- HfZnGa [C2/m]: r²SCAN size of the Zn NMR quadrupolar coupling CQ 7.81 MHz, highest pure quadrupole resonance frequency of zinc 2.23 MHz, principal component of the electric field gradient at the gallium site 5.68 ×10²¹ V/m², Ga quadrupolar asymmetry parameter ηQ 0.09, size of the Ga NMR quadrupolar coupling CQ 23.5 MHz, highest pure quadrupole resonance frequency of gallium 11.8 MHz
- I-Cu2WSe4: r2SCAN+rVV10 principal component of the electric field gradient at the copper site 1.61 ×10²¹ V/m², Cu quadrupolar asymmetry parameter ηQ 0.87, size of the Cu NMR quadrupolar coupling CQ 8.57 MHz, highest pure quadrupole resonance frequency of copper 4.80 MHz, principal component of the electric field gradient at the tungsten site 4.62 ×10²¹ V/m², W quadrupolar asymmetry parameter ηQ 0.00
- β-MnB4O7: r2SCAN+U C44 151 GPa, C55 130 GPa, C66 98.2 GPa
- La3Ni4Ge4 [Immm, #71]: r²SCAN ε2^inter(0.5 eV) 59, ε2^inter(0.75 eV) 39, ε2^inter(1 eV) 26, ε2^inter(1.25 eV) 20, ε2^inter(1.5 eV) 16, ε2^inter(2 eV) 12
- Sn2(SO4)F2·H2O [P21/c]: r2SCAN+rVV10 C11 57.2 GPa, C12 9.3 GPa, C13 17.4 GPa, C22 40.9 GPa, C23 11.2 GPa, C33 69.9 GPa
- Mn2ZrSe4 [P4122, #91]: HSE theoretical lowest direct bandgap 1.04 eV
- ordered SrTe0.5S0.5 [P4/mmm, #123]: HSE theoretical lowest direct bandgap 2.72 eV, bandgap calculated with spin–orbit coupling (SOC) 2.48 eV, theoretical minimum direct band gap with spin-orbit coupling 2.48 eV
- Mg8In3Ga2 [Cmmm, #65]: r²SCAN principal component of the electric field gradient at the gallium site 4.07 ×10²¹ V/m², Ga quadrupolar asymmetry parameter ηQ 0.28, size of the Ga NMR quadrupolar coupling CQ 16.8 MHz, highest pure quadrupole resonance frequency of gallium 8.53 MHz
- SrPrIO6 [P-31c]: HSE (remark: 4f levels left out) theoretical lowest direct bandgap 4.47 eV, bandgap calculated with spin–orbit coupling (SOC) 4.47 eV, theoretical minimum direct band gap with spin-orbit coupling 4.47 eV
- C11H12N2OS [P-1, #2]: r2SCAN+rVV10 K/μ 2.00, speed of sound (longitudinal) 3.78 km/s, speed of sound (transverse waves) 2.07 km/s, Debye-averaged speed of sound 2.31 km/s, TD 330 K, minimal lattice thermal conductivity (k_min) 1.0 W m⁻¹ K⁻¹
- melilite-type Ba2ZnGe2O7: r²SCAN principal component of the electric field gradient at the barium site -8.50 ×10²¹ V/m², Ba quadrupolar asymmetry parameter ηQ 0.61, size of the Ba NMR quadrupolar coupling CQ 48.5 MHz, highest pure quadrupole resonance frequency of barium 25.7 MHz, principal component of the electric field gradient at the zinc site 4.37 ×10²¹ V/m², Zn quadrupolar asymmetry parameter ηQ 0.00
- Mg2SnO4 [Pbam, #55]: HSE theoretical band gap 4.70 eV
- GdBiI6 [C2]: r2SCAN+rVV10 magnetization M 0.88 μ_B/atom
- Fe3PdAl4 [P2/m, #10]: r²SCAN density of states at the Fermi level 0.36 per eV per atom
- SrPt2Sn2 [C2/m, #12]: r²SCAN platinum 5d occupation number per atom 9.2, platinum 5d band centre (filled states only, Fermi level at zero) -3.31 eV, tin 5s occupation number per atom 1.5, tin 5s band centre (filled states only, Fermi level at zero) -7.68 eV, tin 5p occupation number per atom 2.9, tin 5p band centre (filled states only, Fermi level at zero) -3.28 eV
- Ba2Mg16In [R3m, #160]: r²SCAN shortest Mg–In bond length 2.99 Å, minimum Mg–Mg interatomic distance 3.04 Å, shortest Ba–In bond length 3.65 Å, shortest Ba–Mg bond length 3.76 Å